Q: What does PET-OMAD-S (machine-learned potential) give for In2PbC (P63/mmc, No. 194) (in the unit cell of In2SnC)?
A: The single-crystal elastic constant C44 is 21.64 GPa, the Poisson's ratio (Hill) is 0.318, the isotropic aggregate VP is 3.646 km/s, the vt (polycrystal) is 1.885 km/s and the ΘD (elastic) is 232.4 K.

Q: What does SevenNet-l3i5 (machine-learned potential) give for AgCu2SbTe4 (I-42m, No. 121)?
A: The single-crystal elastic constant C44 is 13.53 GPa, the Poisson's ratio (Hill) is 0.383, the isotropic aggregate VP is 3.124 km/s, the vt (polycrystal) is 1.360 km/s and the ΘD (elastic) is 146.4 K.

Q: What does SevenNet-0 (machine-learned potential) give for Hf3Mo2C3N2 (I4/mmm, No. 139)?
A: The single-crystal elastic constant C44 is 41.11 GPa, the Poisson's ratio (Hill) is 0.366, the isotropic aggregate VP is 5.532 km/s, the vt (polycrystal) is 2.540 km/s and the ΘD (elastic) is 376.1 K.

Task: estimate the SevenNet-l3i5 (machine-learned potential) result for Ir7Al (I4/mmm, No. 139).
Answer: single-crystal elastic constant C44 142.8 GPa, Poisson's ratio (Hill) 0.355, isotropic aggregate VP 4.972 km/s, vt (polycrystal) 2.356 km/s and ΘD (elastic) 324.3 K

Task: estimate the PET-OMat-S (machine-learned potential) result for CoRuAl (P3m1, No. 156).
Answer: single-crystal elastic constant C44 83.47 GPa, Poisson's ratio (Hill) 0.284, isotropic aggregate VP 6.010 km/s, vt (polycrystal) 3.299 km/s and ΘD (elastic) 461.7 K

Task: estimate the PET-OMAD-S (machine-learned potential) result for Hf3TaSn2 (P-3m1, No. 164) (in the unit cell of Ti3TaSn2).
Answer: single-crystal elastic constant C44 48.47 GPa, Poisson's ratio (Hill) 0.360, isotropic aggregate VP 4.566 km/s, vt (polycrystal) 2.137 km/s and ΘD (elastic) 274.8 K

Task: estimate the DFT-PBEsol result for In4Al2NAs5 (P3m1, No. 156).
Answer: single-crystal elastic constant C44 23.10 GPa, Poisson's ratio (Hill) 0.317, isotropic aggregate VP 4.438 km/s, vt (polycrystal) 2.299 km/s and ΘD (elastic) 265.3 K

Task: estimate the PET-OMat-S (machine-learned potential) result for ScRh2NiB (P4/mmm, No. 123).
Answer: single-crystal elastic constant C44 59.53 GPa, Poisson's ratio (Hill) 0.302, isotropic aggregate VP 6.136 km/s, vt (polycrystal) 3.267 km/s and ΘD (elastic) 459.2 K

Q: What does PET-OMat-S (machine-learned potential) give for Ag8Al (I4/mmm)?
A: The single-crystal elastic constant C44 is 35.52 GPa, the Poisson's ratio (Hill) is 0.384, the isotropic aggregate VP is 3.553 km/s, the vt (polycrystal) is 1.542 km/s and the ΘD (elastic) is 199.7 K.

Task: estimate the SevenNet-l3i5 (machine-learned potential) result for TiV2CrC4 (R3m, No. 160).
Answer: single-crystal elastic constant C44 129.3 GPa, Poisson's ratio (Hill) 0.337, isotropic aggregate VP 9.416 km/s, vt (polycrystal) 4.667 km/s and ΘD (elastic) 746.5 K

Task: estimate the DFT-HSE06 result for Pb2Lu2O5 (P4/mmm, No. 123) (in the unit cell of Ba2Lu2O5).
Answer: single-crystal elastic constant C44 22.13 GPa

Q: What does PET-OMat-S (machine-learned potential) give for Co2CrGaO6 (R3, No. 146)?
A: The single-crystal elastic constant C44 is 133.1 GPa, the Poisson's ratio (Hill) is 0.258, the isotropic aggregate VP is 7.689 km/s, the vt (polycrystal) is 4.394 km/s and the ΘD (elastic) is 689.2 K.

Task: estimate the DFT-PBEsol result for Ca2OsBiO6 (R-3).
Answer: single-crystal elastic constant C44 50.80 GPa, max. atomic spin moment ms 1.908 μ_B, Poisson's ratio (Hill) 0.321, isotropic aggregate VP 5.338 km/s, vt (polycrystal) 2.738 km/s and ΘD (elastic) 381.9 K

Q: What does MACE-MPA-0 (machine-learned potential) give for BaPtTeO6 (P312, No. 149)?
A: The single-crystal elastic constant C44 is 33.64 GPa, the Poisson's ratio (Hill) is 0.310, the isotropic aggregate VP is 4.689 km/s, the vt (polycrystal) is 2.460 km/s and the ΘD (elastic) is 324.6 K.

Task: estimate the PET-OMat-S (machine-learned potential) result for Ga4Al3NAs6 (R3m, No. 160).
Answer: single-crystal elastic constant C44 31.70 GPa, Poisson's ratio (Hill) 0.308, HV (empirical estimate) 4.384 GPa, isotropic aggregate VP 4.849 km/s, vt (polycrystal) 2.556 km/s and ΘD (elastic) 303.7 K

Q: What does rev-vdW-DF2 give for SnIn4Se7 (P-3m1, No. 164)?
A: The single-crystal elastic constant C44 is 13.11 GPa and the Poisson's ratio (Hill) is 0.300.

Q: What does DFT-PBEsol give for Sc5C3N (P63mc, No. 186)?
A: The single-crystal elastic constant C44 is 36.72 GPa, the Poisson's ratio (Hill) is 0.374, the isotropic aggregate VP is 7.165 km/s, the vt (polycrystal) is 3.212 km/s and the ΘD (elastic) is 435.0 K.

Task: estimate the PET-OMat-S (machine-learned potential) result for ZrMo3V2N6 (P3m1).
Answer: single-crystal elastic constant C44 234.6 GPa, Poisson's ratio (Hill) 0.230, isotropic aggregate VP 8.527 km/s, vt (polycrystal) 5.053 km/s and ΘD (elastic) 773.8 K

Q: What does PET-OMat-S (machine-learned potential) give for PtPdCd4 (P4/mmm, No. 123)?
A: The single-crystal elastic constant C44 is 9.76 GPa, the Poisson's ratio (Hill) is 0.437, the isotropic aggregate VP is 3.026 km/s, the vt (polycrystal) is 1.012 km/s and the ΘD (elastic) is 121.5 K.

Task: estimate the PET-OMat-S (machine-learned potential) result for NaLiNb2S4 (P-3m1, No. 164).
Answer: single-crystal elastic constant C44 42.17 GPa, Poisson's ratio (Hill) 0.240, isotropic aggregate VP 5.795 km/s, vt (polycrystal) 3.391 km/s and ΘD (elastic) 434.3 K

Q: What does MACE-MPA-0+D3(BJ) (machine-learned potential) give for CdHgZn4Te6 (P3m1, No. 156)?
A: The single-crystal elastic constant C44 is 13.08 GPa, the Poisson's ratio (Hill) is 0.347, the isotropic aggregate VP is 3.406 km/s, the vt (polycrystal) is 1.648 km/s and the ΘD (elastic) is 176.0 K.

Q: What does PET-OMAD-S (machine-learned potential) give for Pd5ZnSb (P4/mmm)?
A: The single-crystal elastic constant C44 is 79.93 GPa, the Poisson's ratio (Hill) is 0.346, the isotropic aggregate VP is 4.654 km/s, the vt (polycrystal) is 2.256 km/s and the ΘD (elastic) is 298.9 K.

Task: estimate the MACE-MPA-0 (machine-learned potential) result for Lu3AlTe6 (R-3, No. 148).
Answer: single-crystal elastic constant C44 18.73 GPa, Poisson's ratio (Hill) 0.257, isotropic aggregate VP 2.963 km/s, vt (polycrystal) 1.694 km/s and ΘD (elastic) 176.7 K

Q: What does SevenNet-0 (machine-learned potential) give for Sc3PBi2 (P-3m1, No. 164)?
A: The single-crystal elastic constant C44 is 29.12 GPa, the Poisson's ratio (Hill) is 0.366, the isotropic aggregate VP is 3.859 km/s, the vt (polycrystal) is 1.773 km/s and the ΘD (elastic) is 205.5 K.